First-principles data

We ran r2SCAN meta-GGA on a (010) slab of Nb4CN (P2_1/m) (film thickness 7.8 Å) and found that its avg. NN distance rNN is 2.102 Å, its slab thickness d between the centres of the outermost atoms is 6.124 Å and its smallest interatomic separation is 2.017 Å. We ran DFT (PBEsol) on a (001) film of CoPd (about 9 Å thick ({311} on the underlying cubic axes), with Pt for the outermost Pd) and found that its avg. NN distance rNN is 2.490 Å, its thickness excluding van der Waals radii is 7.162 Å and its minimum distance d_min from a substitution site to any atom in the rest of the slab is 2.512 Å. When a (110) film of W (about 11 Å thick, with Mo for the outermost W) is calculated with DFT (PBEsol), the avg. NN distance rNN is 2.657 Å, the thickness excluding van der Waals radii is 8.720 Å and the minimum distance d_min from a substitution site to any atom in the rest of the slab is 2.639 Å. When a (11-20) slab of CuPt-ordered In0.5Ga0.5As (film thickness 4.2 Å) is calculated with DFT (PBE), the avg. NN distance rNN is 2.486 Å, the slab thickness d between the centres of the outermost atoms is 2.825 Å and the smallest interatomic separation is 2.429 Å. When a (11-20) slab of ordered Mg0.75Zn0.25O (R-3m) (film thickness 6.0 Å) is calculated with DFT (PBEsol), the avg. NN distance rNN is 1.998 Å, the slab thickness d between the centres of the outermost atoms is 4.458 Å and the smallest interatomic separation is 1.974 Å. When the (001) surface of Al2SiO5 (Cmcm) (4.5 Å film) is calculated with DFT (PBEsol), the avg. NN distance rNN is 1.748 Å, the slab thickness d between the centres of the outermost atoms is 2.901 Å and the smallest interatomic separation is 1.668 Å. We ran DFT (PBEsol) on a (11-20) slab of HfZr2NbN4 (P-6m2) (film thickness 7.7 Å) and found that its avg. NN distance rNN is 2.135 Å, its slab thickness d between the centres of the outermost atoms is 6.174 Å and its smallest interatomic separation is 2.012 Å. We ran DFT (PBEsol) on a (11-20) slab of LiNbO3-type LiTaO3 (film thickness 5.1 Å) and found that its avg. NN distance rNN is 1.861 Å, its slab thickness d between the centres of the outermost atoms is 4.753 Å and its smallest interatomic separation is 1.803 Å. We ran DFT (PBEsol) on a (10-10) slab of TiNbC2 (R-3m) (film thickness 5.4 Å) and found that its avg. NN distance rNN is 2.011 Å, its slab thickness d between the centres of the outermost atoms is 4.171 Å and its smallest interatomic separation is 1.995 Å. When a free-standing 2D crystal of AgP2BiSe6 (R-3) (4-layer stack) is calculated with r2SCAN+D3(BJ), the avg. NN distance rNN is 2.327 Å, the thickness excluding van der Waals radii is 23.60 Å and the mean layer spacing is 6.676 Å. When a (110) slab of Na3Cu2F5 (I4/mmm) (film thickness 4.8 Å) is calculated with DFT (PBEsol), the avg. NN distance rNN is 2.035 Å, the slab thickness d between the centres of the outermost atoms is 3.780 Å and the smallest interatomic separation is 1.895 Å. When a (110) slab of RuIrGeSi (P4mm) (film thickness 6.2 Å) is calculated with DFT (PBEsol), the avg. NN distance rNN is 2.469 Å, the slab thickness d between the centres of the outermost atoms is 4.456 Å and the smallest interatomic separation is 2.374 Å. When a (101) slab of NbNiSi (P4_2/mmc) (film thickness 9.9 Å) is calculated with DFT (PBE), the avg. NN distance rNN is 2.356 Å, the slab thickness d between the centres of the outermost atoms is 8.267 Å and the smallest interatomic separation is 2.199 Å. When the (100) surface of PdSn (Pnma) (6.1 Å film) is calculated with r2SCAN meta-GGA, the avg. NN distance rNN is 2.653 Å, the slab thickness d between the centres of the outermost atoms is 5.395 Å and the smallest interatomic separation is 2.630 Å. We ran DFT-LDA on a (010) slab of Cd2ZnSeTe2 (Imm2) (film thickness 8.7 Å) and found that its avg. NN distance rNN is 2.584 Å, its slab thickness d between the centres of the outermost atoms is 7.179 Å and its smallest interatomic separation is 2.441 Å. When the (100) surface of orthorhombic CaTiO3 (Pnma) (10.9 Å film) is calculated with DFT (PBEsol), the avg. NN distance rNN is 1.945 Å, the slab thickness d between the centres of the outermost atoms is 10.04 Å and the smallest interatomic separation is 1.761 Å. We ran DFT (PBEsol) on a (100) slab of Fe2AlB2 MAB phase (film thickness 4.3 Å) and found that its avg. NN distance rNN is 1.983 Å, its slab thickness d between the centres of the outermost atoms is 2.951 Å and its smallest interatomic separation is 1.749 Å. When a (11-20) slab of NiAs-type PtSn (film thickness 4.1 Å) is calculated with DFT (PBEsol), the avg. NN distance rNN is 2.685 Å, the slab thickness d between the centres of the outermost atoms is 2.947 Å and the smallest interatomic separation is 2.685 Å. When the (110) surface of InN (F-43m) (5.4 Å film) is calculated with DFT (PBE), the avg. NN distance rNN is 2.107 Å, the slab thickness d between the centres of the outermost atoms is 3.678 Å and the smallest interatomic separation is 2.078 Å. We ran rev-vdW-DF2 on a free-standing 2D crystal of InB2N3 (R-3c) (3-layer stack) and found that its avg. NN distance rNN is 1.568 Å, its thickness excluding van der Waals radii is 6.491 Å and its mean layer spacing is 3.200 Å. When a (010) slab of CoWP (Pnma) (film thickness 7.5 Å) is calculated with DFT (PBE), the avg. NN distance rNN is 2.292 Å, the slab thickness d between the centres of the outermost atoms is 5.822 Å and the smallest interatomic separation is 2.206 Å. When the (110) surface of antifluorite K2PtCl6 (Fm-3m) (10.3 Å film) is calculated with DFT (PBEsol), the avg. NN distance rNN is 2.526 Å, the slab thickness d between the centres of the outermost atoms is 9.998 Å and the smallest interatomic separation is 2.308 Å. When the (010) surface of Pt3NiSi4 (P21/m) (3.5 Å film) is calculated with r2SCAN meta-GGA, the avg. NN distance rNN is 2.289 Å, the slab thickness d between the centres of the outermost atoms is 2.714 Å and the smallest interatomic separation is 2.262 Å. We ran DFT (PBEsol) on a (0001) slab of corundum V2O3 (R-3c) (film thickness 4.7 Å) and found that its avg. NN distance rNN is 1.818 Å, its slab thickness d between the centres of the outermost atoms is 3.651 Å and its smallest interatomic separation is 1.784 Å. When a (001) slab of monoclinic Ni3Se4 (film thickness 10.5 Å) is calculated with DFT (PBEsol), the avg. NN distance rNN is 2.305 Å, the slab thickness d between the centres of the outermost atoms is 9.801 Å and the smallest interatomic separation is 2.246 Å. When a (11-20) slab of In2GaN3 (P3m1) (film thickness 5.1 Å) is calculated with DFT (PBEsol), the avg. NN distance rNN is 1.980 Å, the slab thickness d between the centres of the outermost atoms is 3.690 Å and the smallest interatomic separation is 1.848 Å. When a (11-20) slab of Al3SbAs2 (P3m1) (film thickness 8.3 Å) is calculated with DFT (PBE), the avg. NN distance rNN is 2.499 Å, the slab thickness d between the centres of the outermost atoms is 7.305 Å and the smallest interatomic separation is 2.449 Å. We ran DFT (PBE) on a (11-20) slab of CaFCl (P6_3/mmc) (film thickness 7.8 Å) and found that its avg. NN distance rNN is 2.432 Å, its slab thickness d between the centres of the outermost atoms is 6.358 Å and its smallest interatomic separation is 2.139 Å. When a (11-20) slab of PtCoOSe (R3m) (film thickness 6.1 Å) is calculated with DFT (PBEsol), the avg. NN distance rNN is 1.973 Å, the slab thickness d between the centres of the outermost atoms is 5.089 Å and the smallest interatomic separation is 1.790 Å. We ran DFT (PBEsol) on the (001) surface of gamma-SnF2 (P41212) (12.4 Å film) and found that its avg. NN distance rNN is 2.074 Å, its slab thickness d between the centres of the outermost atoms is 12.01 Å and its smallest interatomic separation is 2.070 Å. We ran r2SCAN meta-GGA on a (110) slab of rock-salt YN (Fm-3m) (film thickness 10.3 Å) and found that its avg. NN distance rNN is 2.281 Å, its slab thickness d between the centres of the outermost atoms is 8.439 Å and its smallest interatomic separation is 2.247 Å. When the (001) surface of MnP-type WP (Pnma) (9.3 Å film) is calculated with r2SCAN meta-GGA, the avg. NN distance rNN is 2.446 Å, the slab thickness d between the centres of the outermost atoms is 8.411 Å and the smallest interatomic separation is 2.413 Å.